First-principles data

| formula | symmetry | system | method | remark | CBM effective mass [m_0] |
|---|---|---|---|---|---|
| Cd2Hg4S5Te | P3 | - | r²SCAN | doubtful: the gap is so narrow that the bands may be inverted | 0.04 |
| W2SnS4Se2 | Cm | - | LDA | doubtful | 0.51 |
| ZnVO3 | P-1 | - | r²SCAN | doubtful | 4.56 |
| LuHOSe | P2_1/m | - | r²SCAN | - | 1.23 |
| Sc5AgSeS7 | R3m | - | N12 | - | 0.66 |
| InAlTe2S | Cm | - | r²SCAN+D3(BJ) | doubtful | 0.25 |
| Sr2MgSb2 | Cmc21 | - | SOGGA | - | 0.26 |
| ZrTeHI | R3m | - | r²SCAN+D3(BJ) | - | 0.66 |
| SrGeF6 | Fm-3m | - | PBEsol | - | 0.66 |
| Sn3As2S6 | P-3 | - | r²SCAN+SOC | doubtful | 0.39 |
| YSc4N5 (yttrium scandium nitride) | C2/m | - | r²SCAN | doubtful | 0.23 |
| AgCd2BSe4 | I-4 | - | r²SCAN | - | 0.11 |
| ThZrTiO6 | Cm | - | SG4 | doubtful | 3.30 |
| Ga2SeS | R3m | freestanding sheet, 1 ML | r²SCAN+D3(BJ) | - | 0.46 |
| CaCu3SiGe3O12 | R-3 | - | r²SCAN+rVV10 | doubtful | 5.25 |
| CsRbMgFeH6 | P3m1 | - | LDA | - | 1.07 |
| CaGa2SiN4 | I-42m | - | HISS+SOC | - | 0.27 |
| Rb3CrH6 (rubidium chromium hydride) | Fm-3m | - | PBEsol | - | 0.67 |
| SrMg2H6 | P-31m | - | r²SCAN | - | 0.51 |
| SbSeO | C2 | - | PBEsol | - | 0.40 |
| Fr2ScAgCl6 (francium scandium silver chloride) | Fm-3m | - | r²SCAN | doubtful | 6.10 |
| Ca2MgHg3O6 | C2/m | - | HSE06 | doubtful | 0.64 |
| BiSbTe2O7 | C2 | - | PBEsol | doubtful: two programs disagree under PBEsol | 0.97 |
| Te4As3PS2 | Cm | - | rVV10 | - | 0.11 |